Computed values

| Crystal | Space group | Method | Remark | Result |
|---|---|---|---|---|
| BiPd₂O₄ | P-1, triclinic | HSE06 + SOC | - | intrinsic Seebeck coefficient at room temperature 184 μV/K; intrinsic Seebeck coefficient at 600 K 151 μV/K; intrinsic Seebeck coefficient at 900 K 136 μV/K |
| Ag₅(AsO₄)F₂ | Amm2, orthorhombic | r²SCAN + SOC | The undoped crystal's own electrons and holes change the coefficient by 10 μV/K or more up to 10²⁰ per cm³ at 300 K, up to 10²⁰ at 600 K and up to 10²¹ at 900 K, and the second set's often at heavier doping and lower temperature too. Those values, of which some even have their sign reversed, hang on the gap, and on giving electrons and holes the same relaxation time. r2SCAN usually makes a gap too narrow. HSE06 gives these bands a gap of 1.15 eV | intrinsic Seebeck coefficient along the c axis at room temperature -88 μV/K; intrinsic Seebeck coefficient along the c axis at 600 K -78 μV/K; intrinsic Seebeck coefficient along the c axis at 900 K -83 μV/K |
| HoAgPb | P6₃mc, hexagonal | r²SCAN + SOC | The undoped crystal's own electrons and holes change the coefficient by 10 μV/K or more up to 10²⁰ per cm³ at 300 K, up to 10²¹ at 600 K and up to 10²¹ at 900 K, and the second set's often at heavier doping and lower temperature too. Those values, of which some even have their sign reversed, hang on the overlap, and on giving electrons and holes the same relaxation time. r2SCAN can close a real gap | thermopower S (undoped, a direction, 300 K) -14 μV/K; thermopower S (undoped, a direction, 600 K) -26 μV/K; thermopower S (undoped, a direction, 900 K) -32 μV/K; intrinsic Seebeck coefficient along the c axis at room temperature -20 μV/K; intrinsic Seebeck coefficient along the c axis at 600 K -34 μV/K; intrinsic Seebeck coefficient along the c axis at 900 K -39 μV/K |
| DyAuPb | F-43m, cubic | DFT-HSE06 | - | intrinsic Seebeck coefficient at room temperature -40 μV/K; intrinsic Seebeck coefficient at 600 K -26 μV/K; intrinsic Seebeck coefficient at 900 K -21 μV/K |
| AgVTeO₆ | P-31c, trigonal | HSE06 + SOC | - | thermopower S (undoped, a direction, 600 K) -539 μV/K; thermopower S (undoped, a direction, 900 K) -424 μV/K; intrinsic Seebeck coefficient along the c axis at 600 K 941 μV/K; intrinsic Seebeck coefficient along the c axis at 900 K 730 μV/K |
| cubic Mg₂Sn | - | r²SCAN + SOC | The undoped crystal's own electrons and holes change the coefficient by 10 μV/K or more up to 10¹⁹ per cm³ at 300 K, up to 10²⁰ at 600 K and up to 10²⁰ at 900 K, and the second set's often at heavier doping and lower temperature too. Those values, of which some even have their sign reversed, hang on the gap, and on giving electrons and holes the same relaxation time. r2SCAN usually makes a gap too narrow. HSE06 gives these bands a gap of 0.03 eV | intrinsic Seebeck coefficient at room temperature -45 μV/K; intrinsic Seebeck coefficient at 600 K -47 μV/K; intrinsic Seebeck coefficient at 900 K -56 μV/K |
| Ag₂HgSiSe₂S₂ | Fmm2, orthorhombic | HSE06 + SOC | - | intrinsic Seebeck coefficient at 600 K -599 μV/K; intrinsic Seebeck coefficient at 900 K -412 μV/K |
| Dy₂O₂Te | I4/mmm, tetragonal | DFT-HSE06 | - | intrinsic Seebeck coefficient at 900 K 546 μV/K |
| HfTi₂N₄ | Cmcm, orthorhombic | HSE06 + SOC | - | intrinsic Seebeck coefficient at room temperature -10 μV/K; intrinsic Seebeck coefficient at 600 K -12 μV/K; intrinsic Seebeck coefficient at 900 K -12 μV/K |
| CaSn₅Se₆ | C2/m, monoclinic | HSE06 + SOC | - | undoped Seebeck coefficient along the best-conducting direction at room temperature 75 μV/K; undoped Seebeck coefficient along the best-conducting direction at 600 K 58 μV/K; undoped Seebeck coefficient along the best-conducting direction at 900 K 52 μV/K; Seebeck coeff. (intrinsic, 2nd most conductive direction, 300 K) 73 μV/K; Seebeck coeff. (intrinsic, 2nd most conductive direction, 600 K) 29 μV/K; Seebeck coeff. (intrinsic, 2nd most conductive direction, 900 K) 10 μV/K |
| Ca₃Ga₂P₄ | C2/c, monoclinic | HSE06 + SOC | - | undoped Seebeck coefficient along the best-conducting direction at 900 K 656 μV/K; Seebeck coeff. (intrinsic, 2nd most conductive direction, 900 K) 115 μV/K; undoped Seebeck coefficient along the third-best conducting direction at 900 K 292 μV/K |
| Ag₆SiO₄(SeO₄) | I4₁/amd, tetragonal | r²SCAN + SOC | The undoped crystal's own electrons and holes change the coefficient by 10 μV/K or more up to 10²⁰ per cm³ at 300 K, up to 10²⁰ at 600 K and up to 10²¹ at 900 K, and the second set's often at heavier doping and lower temperature too. Those values, of which some even have their sign reversed, hang on the gap, and on giving electrons and holes the same relaxation time. r2SCAN can close a real gap. HSE06 gives these bands a gap of 0.81 eV | intrinsic Seebeck coefficient at room temperature -49 μV/K; intrinsic Seebeck coefficient at 600 K -58 μV/K; intrinsic Seebeck coefficient at 900 K -80 μV/K |
| SrZnHf2N4 | Cmcm | r²SCAN + SOC | The undoped crystal's own electrons and holes change the coefficient by 10 μV/K or more up to 10¹⁸ per cm³ at 900 K, and the second set's often at heavier doping and lower temperature too. Those values hang on the gap, and on giving electrons and holes the same relaxation time. r2SCAN usually makes a gap too narrow. HSE06 gives these bands a gap of 1.57 eV | intrinsic Seebeck coefficient at 600 K -388 μV/K; intrinsic Seebeck coefficient at 900 K -311 μV/K |
| YbB6 | Pm-3m | r²SCAN + SOC | The undoped crystal's own electrons and holes change the coefficient by 10 μV/K or more up to 10²¹ per cm³ at 300 K, up to 10²¹ at 600 K and up to 10²¹ at 900 K, and the second set's often at heavier doping and lower temperature too. Those values, of which some even have their sign reversed, hang on the gap, and on giving electrons and holes the same relaxation time. r2SCAN usually makes a gap too narrow; The holes are so heavy that they may hop rather than move in bands, which the calculation assumes | intrinsic Seebeck coefficient at room temperature -121 μV/K; intrinsic Seebeck coefficient at 600 K -101 μV/K; intrinsic Seebeck coefficient at 900 K -91 μV/K |
| half-Heusler NdPdBi | - | DFT-HSE06 | - | intrinsic Seebeck coefficient at room temperature 178 μV/K; intrinsic Seebeck coefficient at 600 K 76 μV/K; intrinsic Seebeck coefficient at 900 K 41 μV/K |
| ScPSe₂S₂ | P-1, triclinic | r²SCAN + SOC | - | intrinsic Seebeck coefficient at 900 K -499 μV/K |
| Ge3Se2S | C2/m | r²SCAN + SOC | The undoped crystal's own electrons and holes change the coefficient by 10 μV/K or more up to 10¹⁸ per cm³ at 300 K, up to 10¹⁹ at 600 K and up to 10¹⁹ at 900 K, and the second set's often at heavier doping and lower temperature too. Those values hang on the gap, and on giving electrons and holes the same relaxation time. r2SCAN can close a real gap. HSE06 gives these bands a gap of 0.15 eV | undoped Seebeck coefficient along the best-conducting direction at room temperature 64 μV/K; undoped Seebeck coefficient along the best-conducting direction at 600 K 49 μV/K; undoped Seebeck coefficient along the best-conducting direction at 900 K 45 μV/K; Seebeck coeff. (intrinsic, 2nd most conductive direction, 300 K) 60 μV/K; Seebeck coeff. (intrinsic, 2nd most conductive direction, 600 K) 48 μV/K; Seebeck coeff. (intrinsic, 2nd most conductive direction, 900 K) 41 μV/K |
| BaCaZnSb2 | Cmc21 | HSE06 + SOC | - | intrinsic Seebeck coefficient along the c axis at room temperature 437 μV/K; intrinsic Seebeck coefficient along the c axis at 600 K 243 μV/K; intrinsic Seebeck coefficient along the c axis at 900 K 187 μV/K |
| Bi₃O₃S | R-3, rhombohedral | r²SCAN + SOC | The undoped crystal's own electrons and holes change the coefficient by 10 μV/K or more up to 10²¹ per cm³ at 300 K, up to 10²¹ at 600 K and up to 10²¹ at 900 K, and the second set's often at heavier doping and lower temperature too. Those values hang on the overlap, and on giving electrons and holes the same relaxation time. r2SCAN can close a real gap. HSE06 gives these bands no gap | intrinsic Seebeck coefficient at room temperature 5 μV/K; intrinsic Seebeck coefficient at 600 K 4 μV/K; intrinsic Seebeck coefficient at 900 K 6 μV/K |
| AgInGeTe₄ | I-4, tetragonal | r²SCAN + SOC | The undoped crystal's own electrons and holes change the coefficient by 10 μV/K or more up to 10¹⁸ per cm³ at 900 K, and the second set's often at heavier doping and lower temperature too. Those values hang on the gap, and on giving electrons and holes the same relaxation time. r2SCAN usually makes a gap too narrow. HSE06 gives these bands a gap of 1.10 eV | intrinsic Seebeck coefficient at 600 K 74 μV/K; intrinsic Seebeck coefficient at 900 K 81 μV/K |
| In₃GaF₆ | Fmmm, orthorhombic | HSE06 + SOC | - | thermopower S (undoped, a direction, 900 K) -474 μV/K; Sb (undoped, 900 K) 634 μV/K; intrinsic Seebeck coefficient along the c axis at 900 K -727 μV/K |
| K₂AgSb | Cmcm, orthorhombic | r²SCAN + SOC | The undoped crystal's own electrons and holes change the coefficient by 10 μV/K or more up to 10¹⁸ per cm³ at 900 K, and the second set's often at heavier doping and lower temperature too. Those values hang on the gap, and on giving electrons and holes the same relaxation time. r2SCAN usually makes a gap too narrow. HSE06 gives these bands a gap of 1.67 eV | intrinsic Seebeck coefficient at 900 K -647 μV/K |
| 2H-MoSe2 | P63/mmc | HSE06 + SOC | - | intrinsic Seebeck coefficient at 900 K -81 μV/K |
| ZrTe5 | Cm | HSE06 + SOC | - | intrinsic Seebeck coefficient at room temperature 68 μV/K; intrinsic Seebeck coefficient at 600 K 38 μV/K; intrinsic Seebeck coefficient at 900 K 28 μV/K |